DFT results

Formula & System & Functional & Remark & Result \\
\hline
am-SiO2 with a surface OH concentration of 4.1 per nm² & N atom (in C8H18N2W; bonded to C and W; one of 2 alike) of the adsorbed product of the step O-H* + O-W(NtBu)2(NMe2)* → (O)2W(NtBu)2* + HNMe2 (earlier: W(NtBu)2(NMe2)2 binds at O-H and loses NMe2 as HNMe2), coverage = 0.69/nm2 & r²SCAN ΔSCF on r²SCAN+rVV10 geometries & its lab check passed, but had no case like this; one small patch, and a learned potential made the glass; the surface is metastable, as it has a lower form; the product may have lower forms & N 1s core-level binding energy (CLBE, from the surface's pre-adsorption vacuum level, aligned to one measured peak) 402.91 eV \\
(10-10)-oriented β-Si3N4 with surface concentrations of 4.5 × 10¹⁴ NH2/cm² and 4.5 × 10¹⁴ NH/cm² & surface N atom (bonded to 3 H and Si; donating an H bond to Cl, donating 2 H bonds to N; level with the adsorbate-free surface's top heavy atom) beside reacted HCl (split into Cl (with no bond to the surface) and H (on N)), coverage = 0.76/nm2 & PBEsol ΔSCF on r²SCAN+rVV10 geometries & its lab check passed, but had no case like this; other products may be lower & N 1s core-level binding energy (CLBE, from the surface's pre-adsorption vacuum level, aligned to one measured peak) 404.09 eV; N 1s chemical shift referenced to the substrate's own N 1s line 2.62 eV \\